First-principles data

Compound & System & Method & Remark & Orders of magnitude by which uptake on Ru(0001) is faster than on Si3N4 at 150 °C & Orders of magnitude by which uptake on Ru(0001) is faster than on Si3N4 at 250 °C & Orders of magnitude by which uptake on Ru(0001) is faster than on Si3N4 at 350 °C \\
\hline
Ru(0001) (bare) against a-Si3N4 terminated by NH2 at 4.3 per nm² and NH at 4.3 per nm² & initial uptake of bis(ethylcyclopentadienyl)ruthenium after the inhibitor 1-hexyne (100 Pa; a layer with a one-molecule gap in each cell wherever it stays), at 10 Pa precursor & transition-state theory on optB88-vdW//r²SCAN+rVV10 (no better than guessing on published processes) & r2SCAN+rVV10 missed its lab check on sticking probabilities; first steps on ideal surfaces, not a film's selectivity; one patch of a glass that a learned potential made; the slab has a lower form; this approach missed its lab check on selectivity; uptake on Ru(0001) is rough; uptake on Si3N4 is rough & -6.8 & -5.6 & -4.7 \\